Computed values

With LDA on r2SCAN+rVV10 geometries, we obtain for the 180° polarization domain wall on (11-20) in wurtzite-structure Zn0.667Mg0.333O (inversion domain boundary of armchair type, one random atomic arrangement on 240 sites, no configurational averaging) (remark: not checked against measurements) a domain wall energy per unit area of 204 mJ/m² and an average domain wall migration barrier per unit area for a one-step advance of a flat wall of 126 mJ/m².
With rev-vdW-DF2, we obtain for atomic Br adlayer on Mo(321) (supercell area of 1.11 nm²) (remark: a forced packing, past saturation) a work function of the adsorbate-covered surface at 12.6 per nm² of 5.53 eV and a mean net charge per adsorbate from Bader analysis, coverage 12.6 per nm² of -0.41 e.